1. TaMoSe4, isolated sheet, uniaxially strained in-plane by +3%, normal to a shortest lattice vector: DFT (r2SCAN) electron work function 5.61 eV
2. LiCu4BiO4 (C2), -1.5% (001) biaxial strain: DFT-PBEsol me* 0.88 mₑ